bare W(100) surface, one impact of a neutral 25 eV He atom, normal incidence, impact parameters 0.53 Å to top-layer W and 1.73 Å to W at depth 1.5 Å, slab at 0 K, depth measured from the topmost host atom, positive inward
functional: r2SCAN molecular dynamics
remark: one trajectory, not a mean
kinetic energy of the projectile (at 0.4 fs): 24.97 eV
kinetic energy of the projectile (at 2.2 fs): 24.91 eV
kinetic energy of the projectile (at 4.1 fs): 24.76 eV
kinetic energy of the projectile (at 6 fs): 23.63 eV
kinetic energy of the projectile (at 8.5 fs): 5.86 eV
kinetic energy of the projectile (at 11.1 fs): 20.90 eV

bare Pt(111) surface, one impact of a neutral 6.8 eV Xe atom, incident axis tilted 45° from the surface normal, two top-layer Pt atoms 1.53 and 1.54 Å off axis, slab T = 0 K, depth from the top host atom (+ below, − above)
functional: r2SCAN molecular dynamics
remark: one trajectory, not a mean
kinetic energy of the projectile (at 1.3 fs): 6.86 eV
kinetic energy of the projectile (at 24 fs): 6.89 eV
kinetic energy of the projectile (at 44.4 fs): 6.91 eV
kinetic energy of the projectile (at 64.9 fs): 6.80 eV
kinetic energy of the projectile (at 85.6 fs): 6.40 eV
kinetic energy of the projectile (at 107.6 fs): 4.88 eV

adsorbate-free buckled-dimer Si(100)-p(2×2) surface, one impact of a neutral 25 eV He atom, normal incidence, impact parameters 1.79 Å to top-layer Si and 0.84 Å to Si at depth 1.4 Å, slab at 0 K, depth measured from the topmost host atom, positive inward
functional: r2SCAN molecular dynamics
remark: one trajectory, not a mean
kinetic energy of the projectile (at 0.4 fs): 24.93 eV
kinetic energy of the projectile (at 2.3 fs): 24.73 eV
kinetic energy of the projectile (at 4.1 fs): 24.15 eV
kinetic energy of the projectile (at 6.1 fs): 22.91 eV
kinetic energy of the projectile (at 8.1 fs): 21.09 eV
kinetic energy of the projectile (at 10.1 fs): 17.76 eV